Formula  Case  Theory  Remark  Result
low-density a-InGaZnO4 model with ρ = 5.24 g·cm⁻³  O atom (bonded to 3 In; 2.74 Å from the defect) at interstitial H (charge -1; as H on metal; nearest metals In at 1.8 Å, In at 1.9 Å, Zn at 2.8 Å, Zn at 3.0 Å and Zn at 3.3 Å)  r2SCAN  such values missed their lab check; a learned potential made the glass; usually not the lowest form at this charge; includes a lasting rearrangement of the glass  quadrupole coupling C_Q of ¹⁷O 4.90 MHz; field-gradient asymmetry η 0.35
amorphous In-Ga-O with In:Ga = 1:1  O atom (bonded to 1 In and 2 Ga; 3.48 Å from the defect) at interstitial H (charge +1; as a hydroxyl; nearest metals In at 2.6 Å, In at 2.7 Å, Ga at 2.8 Å, In at 2.8 Å and Ga at 2.9 Å)  LAK on r2SCAN geometries  such values missed their lab check; a learned potential made the glass  quadrupole coupling C_Q of ¹⁷O 5.70 MHz
a-InGaZnO (In:Ga:Zn = 1:1:2)  O atom (bonded to 2 Ga and 1 Zn; 2.57 Å from the defect) at an O vacancy holding one H (charge -1; as H on metal; the missing O was bonded to 1 Ga and 2 Zn; nearest metals Ga at 1.8 Å, Zn at 2.0 Å, Zn at 2.6 Å, Zn at 3.2 Å and Zn at 3.7 Å)  r2SCAN  such values missed their lab check; a learned potential made the glass; it may ionize in a larger cell; metals trap two of the electrons, and in HSE06 such forms are almost never as stable as charge +1; includes a lasting rearrangement of the glass  quadrupole coupling C_Q of ¹⁷O 5.45 MHz; field-gradient asymmetry η 0.34
amorphous In-Ga-Zn oxide (In:Ga:Zn = 2:2:1)  O atom (bonded to 1 In, 2 Ga and 1 Zn; 2.87 Å from the defect) at interstitial H (charge +1; as a hydroxyl; nearest metals In at 2.3 Å, In at 2.6 Å, In at 2.7 Å, In at 2.7 Å and Ga at 3.0 Å)  r2SCAN  such values missed their lab check; a learned potential made the glass; includes a lasting rearrangement of the glass  quadrupole coupling C_Q of ¹⁷O 2.26 MHz; field-gradient asymmetry η 0.49
amorphous In-Ga-Zn oxide (In:Ga:Zn = 2:1:2)  O atom (bonded to 2 In and 1 Ga; 3.39 Å from the defect) at an O vacancy holding one H (charge -1; as H on metal; the missing O was bonded to 1 In, 1 Ga and 1 Zn; nearest metals Ga at 1.9 Å, Zn at 1.9 Å, In at 2.2 Å, In at 3.5 Å and Ga at 3.5 Å)  HSE06 on r2SCAN geometries  such values missed their lab check; a learned potential made the glass; it may ionize in a larger cell; metals trap two of the electrons, and in HSE06 such forms are almost never as stable as charge +1  quadrupole coupling C_Q of ¹⁷O 5.81 MHz
a-InGaZnO (In:Ga:Zn = 4:2:3)  O atom (bonded to 2 In and 2 Zn; 3.97 Å from the defect) at interstitial H (charge -1; as H on metal; nearest metals Zn at 1.7 Å, In at 2.0 Å, Ga at 2.5 Å, Zn at 3.0 Å and In at 3.1 Å)  HSE06 on r2SCAN geometries  such values missed their lab check; a learned potential made the glass; usually not the lowest form at this charge; includes a lasting rearrangement of the glass  quadrupole coupling C_Q of ¹⁷O 2.51 MHz
amorphous Ga-Zn-O with Ga:Zn = 5:1  O atom (bonded to 3 Ga; 3.08 Å from the defect) at an O vacancy holding one H (charge +1; as H on metal; the missing O was bonded to 3 Ga; nearest metals Ga at 1.8 Å, Ga at 2.2 Å, Ga at 2.4 Å, Ga at 3.3 Å and Ga at 3.5 Å)  HSE06 on r2SCAN geometries  such values missed their lab check; a learned potential made the glass  quadrupole coupling C_Q of ¹⁷O 6.54 MHz
amorphous In-Ga oxide (In:Ga = 1:5)  O atom (bonded to 3 Ga at 1.83 to 1.98 Å), defect-free, quenched sample 1  r2SCAN  such values missed their lab check; a learned potential made the glass  quadrupole coupling C_Q of ¹⁷O 6.42 MHz; field-gradient asymmetry η 0.27